When K3BrI2 [P4/mmm] is calculated with PET-OMAD-S (machine-learned potential) (remark: without LO-TO splitting), the highest zone-center phonon is 133 cm-1.
We ran revPBE on ordered Ge0.875Si0.125 [Amm2] (sheared by +6.75% between the [001] and [100] axes) (remark: without LO-TO splitting) and found that its highest zone-center phonon is 372 cm-1.